First-principles data

formula; system; functional; lowest harmonic vibrational frequency [cm^-1]
gaseous Ba(C5Me5)2(thf)2; from the crystal with space group C2/c, 4 formula units per primitive cell; rev-vdW-DF2; 15